LDA predicts that VNbTa₂Ti₂C₆ (space group No. 38) (-3% uniaxial strain parallel to [001]) has a DOS near EF (about ±0.4 eV) of 0.393 states/eV per atom.